Computed values

We ran r2SCAN + spin-orbit coupling on Lu3Ni7B2 [No. 194] (r2SCAN-optimized geometry) and found that its ρ₀λ product along a (constant mean free path approximation) is 24.2 ×10⁻¹⁶ Ω m², its ρλ along the c axis at constant λ is 12.7 ×10⁻¹⁶ Ω m² and its resistivity scaling figure of merit ρλ (constant-λ approximation, from orientation-averaged σ) is 18.6 ×10⁻¹⁶ Ω m².
When Lu3Pd2Ga9 [Immm] (r2SCAN structure, axes a < b < c) is calculated with DFT (r2SCAN), the ρ₀λ product along a (constant mean free path approximation) is 30.6 ×10⁻¹⁶ Ω m², the b-axis ρ₀λ figure of merit in the constant-mean-free-path approximation is 36.1 ×10⁻¹⁶ Ω m², the ρλ along the c axis at constant λ is 43.1 ×10⁻¹⁶ Ω m² and the resistivity scaling figure of merit ρλ (constant-λ approximation, from orientation-averaged σ) is 35.9 ×10⁻¹⁶ Ω m².
When Na2HgPb [No. 63] (r²SCAN geometry, cell setting with c < b < a) is calculated with LAK, the ρ₀λ product along a (constant mean free path approximation) is 171 ×10⁻¹⁶ Ω m², the b-axis ρ₀λ figure of merit in the constant-mean-free-path approximation is 96.2 ×10⁻¹⁶ Ω m², the ρλ along the c axis at constant λ is 60.1 ×10⁻¹⁶ Ω m² and the resistivity scaling figure of merit ρλ (constant-λ approximation, from orientation-averaged σ) is 91.2 ×10⁻¹⁶ Ω m².
When La2Te5 [No. 63] (r2SCAN cell and atomic positions, with b > c > a) is calculated with hybrid DFT (HSE06) (remark: without dispersion, so weakly bound layers or chains may lie too far apart), the ρ₀λ product along a (constant mean free path approximation) is 16.5 ×10⁻¹⁶ Ω m², the b-axis ρ₀λ figure of merit in the constant-mean-free-path approximation is 158000 ×10⁻¹⁶ Ω m², the ρλ along the c axis at constant λ is 16.5 ×10⁻¹⁶ Ω m² and the resistivity scaling figure of merit ρλ (constant-λ approximation, from orientation-averaged σ) is 24.8 ×10⁻¹⁶ Ω m².
When A15 Zr3Au [No. 223] (r2SCAN-optimized geometry) is calculated with DFT (PBEsol), the resistivity–mean free path product, constant-λ approximation is 12.3 ×10⁻¹⁶ Ω m².
When Ca5Pd6Ge6 [No. 229] (r2SCAN-optimized geometry) is calculated with hybrid DFT (HSE06), the resistivity–mean free path product, constant-λ approximation is 21.3 ×10⁻¹⁶ Ω m².
We ran r2SCAN + spin-orbit coupling on MoAl12 [No. 204] (r2SCAN-optimized geometry) and found that its resistivity–mean free path product, constant-λ approximation is 21.9 ×10⁻¹⁶ Ω m².
We ran LAK on LuOs2Si2 [No. 139] (r2SCAN-optimized geometry) and found that its ρ₀λ product along a (constant mean free path approximation) is 13.2 ×10⁻¹⁶ Ω m², its ρλ along the c axis at constant λ is 9.74 ×10⁻¹⁶ Ω m² and its resistivity scaling figure of merit ρλ (constant-λ approximation, from orientation-averaged σ) is 11.8 ×10⁻¹⁶ Ω m².
We ran r2SCAN + spin-orbit coupling on Pd3Tl2Se2 [No. 166] (r2SCAN-optimized geometry) and found that its ρ₀λ product along a (constant mean free path approximation) is 24.6 ×10⁻¹⁶ Ω m², its ρλ along the c axis at constant λ is 29.8 ×10⁻¹⁶ Ω m² and its resistivity scaling figure of merit ρλ (constant-λ approximation, from orientation-averaged σ) is 26.1 ×10⁻¹⁶ Ω m².
When Li2PdAl [No. 216] is calculated with r2SCAN + spin-orbit coupling (remark: not checked against measurements), the resistivity–mean free path product, constant-λ approximation is 8.29 ×10⁻¹⁶ Ω m².
When NaTl-type LiZn [Fd-3m] (r2SCAN structure) is calculated with DFT (PBEsol), the resistivity–mean free path product, constant-λ approximation is 8.49 ×10⁻¹⁶ Ω m².
We ran r2SCAN + spin-orbit coupling on TaSiAs [No. 129] (r2SCAN-optimized geometry) and found that its ρ₀λ product along a (constant mean free path approximation) is 38.9 ×10⁻¹⁶ Ω m², its ρλ along the c axis at constant λ is 35.7 ×10⁻¹⁶ Ω m² and its resistivity scaling figure of merit ρλ (constant-λ approximation, from orientation-averaged σ) is 37.8 ×10⁻¹⁶ Ω m².
We ran LAK on Y4Rh9Si5 [R-3m] (r2SCAN structure) and found that its ρ₀λ product along a (constant mean free path approximation) is 31.3 ×10⁻¹⁶ Ω m², its ρλ along the c axis at constant λ is 12.2 ×10⁻¹⁶ Ω m² and its resistivity scaling figure of merit ρλ (constant-λ approximation, from orientation-averaged σ) is 20.6 ×10⁻¹⁶ Ω m².
We ran DFT (PBEsol) on Ni2VGa [Fm-3m] (r2SCAN structure) (remark: the lattice has imaginary phonons at 295 K in one or more functionals) and found that its resistivity–mean free path product, constant-λ approximation is 11.0 ×10⁻¹⁶ Ω m².
When CsCl-type LuHg [Pm-3m] (r2SCAN structure) is calculated with hybrid DFT (HSE06), the resistivity–mean free path product, constant-λ approximation is 11.9 ×10⁻¹⁶ Ω m².
We ran DFT (PBEsol) on Ni3P [I-4] (r2SCAN structure) and found that its ρ₀λ product along a (constant mean free path approximation) is 25.2 ×10⁻¹⁶ Ω m², its ρλ along the c axis at constant λ is 10.2 ×10⁻¹⁶ Ω m² and its resistivity scaling figure of merit ρλ (constant-λ approximation, from orientation-averaged σ) is 16.9 ×10⁻¹⁶ Ω m².
We ran DFT (PBEsol) on FeB-type TiSi [Pnma] (r2SCAN structure, axes b < c < a) and found that its ρ₀λ product along a (constant mean free path approximation) is 30.7 ×10⁻¹⁶ Ω m², its b-axis ρ₀λ figure of merit in the constant-mean-free-path approximation is 28.8 ×10⁻¹⁶ Ω m², its ρλ along the c axis at constant λ is 30.2 ×10⁻¹⁶ Ω m² and its resistivity scaling figure of merit ρλ (constant-λ approximation, from orientation-averaged σ) is 29.9 ×10⁻¹⁶ Ω m².
We ran LAK on L12 YPd3 [Pm-3m] (r2SCAN structure) and found that its resistivity–mean free path product, constant-λ approximation is 16.7 ×10⁻¹⁶ Ω m².
We ran hybrid DFT (HSE06) on Mo3B2 [No. 127] (r2SCAN-optimized geometry) and found that its ρ₀λ product along a (constant mean free path approximation) is 8.34 ×10⁻¹⁶ Ω m², its ρλ along the c axis at constant λ is 10.1 ×10⁻¹⁶ Ω m² and its resistivity scaling figure of merit ρλ (constant-λ approximation, from orientation-averaged σ) is 8.85 ×10⁻¹⁶ Ω m².
When Ti2Ni2In [No. 136] (r2SCAN-optimized geometry) is calculated with DFT (PBEsol), the ρ₀λ product along a (constant mean free path approximation) is 25.6 ×10⁻¹⁶ Ω m², the ρλ along the c axis at constant λ is 9.13 ×10⁻¹⁶ Ω m² and the resistivity scaling figure of merit ρλ (constant-λ approximation, from orientation-averaged σ) is 16.0 ×10⁻¹⁶ Ω m².
We ran LAK on cubic Laves phase Al2La (r2SCAN-optimized geometry) and found that its resistivity–mean free path product, constant-λ approximation is 16.8 ×10⁻¹⁶ Ω m².
When LuTl3 [No. 221] (r2SCAN-optimized geometry) is calculated with r2SCAN + spin-orbit coupling, the resistivity–mean free path product, constant-λ approximation is 12.3 ×10⁻¹⁶ Ω m².
When Lu2MgGe2 [No. 127] (r2SCAN-optimized geometry) is calculated with LAK, the ρ₀λ product along a (constant mean free path approximation) is 41.5 ×10⁻¹⁶ Ω m², the ρλ along the c axis at constant λ is 21.9 ×10⁻¹⁶ Ω m² and the resistivity scaling figure of merit ρλ (constant-λ approximation, from orientation-averaged σ) is 32.0 ×10⁻¹⁶ Ω m².
We ran hybrid DFT (HSE06) on β1-NiZn [P4/mmm] (remark: not checked against measurements) and found that its ρ₀λ product along a (constant mean free path approximation) is 13.9 ×10⁻¹⁶ Ω m², its ρλ along the c axis at constant λ is 6.26 ×10⁻¹⁶ Ω m² and its (ρ₀λ)_avg, average over transport directions, constant mean free path is 9.88 ×10⁻¹⁶ Ω m².
We ran LAK on Pd2Zn [No. 62] (relaxed using the r2SCAN functional, b the shortest axis and c the longest) and found that its ρ₀λ product along a (constant mean free path approximation) is 14.4 ×10⁻¹⁶ Ω m², its b-axis ρ₀λ figure of merit in the constant-mean-free-path approximation is 25.7 ×10⁻¹⁶ Ω m², its ρλ along the c axis at constant λ is 15.4 ×10⁻¹⁶ Ω m² and its resistivity scaling figure of merit ρλ (constant-λ approximation, from orientation-averaged σ) is 17.3 ×10⁻¹⁶ Ω m².
When Lu2Ni12As7 [No. 174] (r2SCAN-optimized geometry) is calculated with DFT (r2SCAN), the ρ₀λ product along a (constant mean free path approximation) is 50.9 ×10⁻¹⁶ Ω m², the ρλ along the c axis at constant λ is 14.1 ×10⁻¹⁶ Ω m² and the resistivity scaling figure of merit ρλ (constant-λ approximation, from orientation-averaged σ) is 27.2 ×10⁻¹⁶ Ω m².
We ran DFT (PBEsol) on RhPb [P6/mmm] (remark: not checked against measurements; the lattice has imaginary phonons at 295 K in one or more functionals) and found that its ρ₀λ product along a (constant mean free path approximation) is 49.2 ×10⁻¹⁶ Ω m², its ρλ along the c axis at constant λ is 6.41 ×10⁻¹⁶ Ω m² and its (ρ₀λ)_avg, average over transport directions, constant mean free path is 15.3 ×10⁻¹⁶ Ω m².
When HfSn [No. 198] (r2SCAN-optimized geometry) is calculated with r2SCAN + spin-orbit coupling (remark: the lattice has imaginary phonons at 295 K in one or more functionals), the resistivity–mean free path product, constant-λ approximation is 16.4 ×10⁻¹⁶ Ω m².
We ran DFT (PBEsol) on Pu2C3-type diyttrium tricarbide (r2SCAN-optimized geometry) and found that its resistivity–mean free path product, constant-λ approximation is 49.9 ×10⁻¹⁶ Ω m².
When CaNiN (calcium nickel nitride) [No. 131] (r2SCAN-optimized geometry) is calculated with DFT (PBEsol), the ρ₀λ product along a (constant mean free path approximation) is 9.56 ×10⁻¹⁶ Ω m², the ρλ along the c axis at constant λ is 278 ×10⁻¹⁶ Ω m² and the resistivity scaling figure of merit ρλ (constant-λ approximation, from orientation-averaged σ) is 14.1 ×10⁻¹⁶ Ω m².
When YNi12B6 [R-3m] (r2SCAN structure) is calculated with DFT (r2SCAN), the ρ₀λ product along a (constant mean free path approximation) is 14.6 ×10⁻¹⁶ Ω m², the ρλ along the c axis at constant λ is 12.3 ×10⁻¹⁶ Ω m² and the resistivity scaling figure of merit ρλ (constant-λ approximation, from orientation-averaged σ) is 13.7 ×10⁻¹⁶ Ω m².
When BaZn5 [No. 63] (r²SCAN geometry, cell setting with c < b < a) is calculated with DFT (PBEsol), the ρ₀λ product along a (constant mean free path approximation) is 24.3 ×10⁻¹⁶ Ω m², the b-axis ρ₀λ figure of merit in the constant-mean-free-path approximation is 20.2 ×10⁻¹⁶ Ω m², the ρλ along the c axis at constant λ is 15.2 ×10⁻¹⁶ Ω m² and the resistivity scaling figure of merit ρλ (constant-λ approximation, from orientation-averaged σ) is 19.2 ×10⁻¹⁶ Ω m².